Calculated properties

## BaAgSb(10-10) (P63/mmc)/AgInO2(01-12) (R-3m) stack
r2SCAN+rVV10 with HSE06 band edges results
valence band step from AgInO2 to BaAgSb: 2.25 eV
conduction band step from AgInO2 to BaAgSb: 0.984 eV

## In2Se3-tet/MoSe2 bilayer
r2SCAN+rVV10 with HSE06 band edges results
remark: this method failed a lab check: barrier for holes
valence band step from In2Se3-tet to MoSe2: -0.127 eV

## ZnTe(100) (F-43m) deposited on AcOCl(001) (P4/nmm)
r2SCAN+rVV10 results
ideal work of separation: 0.504 J/m^2
shortest interatomic distance across the interface: 2.66 Å
interface dipole Δ: 0.405 eV

## W(110) on a Ga2O3(100) (β-gallia structure) substrate
r2SCAN+rVV10 results
remark: this method failed a lab check: a work of adhesion's change between two substrates
ideal work of separation: 1.90 J/m^2
work of adhesion (limited to the metal's work of cohesion): 1.90 J/m^2
contact angle θ: 121 deg

## single-layer HfSe2 in contact with TiN(110)
r2SCAN+rVV10 results
rigid work of separation: 1.36 J/m^2
equilibrium interlayer distance deq: 2.55 Å
work function Φ of the contact: 3.08 eV
vacuum level (VL) shift due to the added sheet: 1.69 eV

## Al2O3(01-12) (R-3c) deposited on RbI(110) (Fm-3m), fit 2
r2SCAN+rVV10 results
ideal work of separation: 0.332 J/m^2
shortest interatomic distance across the interface: 2.87 Å
interface dipole Δ: 0.788 eV

## PrH2(111) (Fm-3m) on a ScAlN2(010) (Pmc21) [wurtzite (10-10)] substrate
r2SCAN+rVV10 with HSE06 band edges results
remark: this method failed a lab check: a barrier's change between two metals on one substrate; 4f levels left out
electron barrier height: 1.68 eV
hole barrier height: 2.53 eV

## C2/c GdNbO4(110) on P-3m1 CaZn2As2(10-11)
r2SCAN+rVV10 results
ideal work of separation: 0.827 J/m^2
shortest interatomic distance across the interface: 2.04 Å
interface dipole Δ: -1.67 eV

## single-layer BiOBr in contact with Nb2CS2
r2SCAN+rVV10 results
rigid work of separation: 0.255 J/m^2
equilibrium interlayer distance deq: 3.26 Å
work function Φ of the contact: 5.74 eV
vacuum level (VL) shift due to the added sheet: -0.0938 eV

## Ca3VN3(100) (Cmcm) deposited on TaON(100) (P21/c)
r2SCAN+rVV10 results
ideal work of separation: 1.72 J/m^2
shortest interatomic distance across the interface: 2.02 Å
interface dipole Δ: -3.04 eV

## BaAl2O4(0001) (P6322)/GeS(100) (Pnma) stack
r2SCAN+rVV10 with HSE06 band edges results
valence band step from GeS to BaAl2O4: -3.78 eV
conduction band step from GeS to BaAl2O4: 0.165 eV

## HfSi2(021) (Cmcm) deposited on TiSi2(010) (Fddd), fit 3
r2SCAN+rVV10 results
ideal work of separation: 2.53 J/m^2
shortest interatomic distance across the interface: 2.34 Å
contact potential difference (CPD): 0.566 eV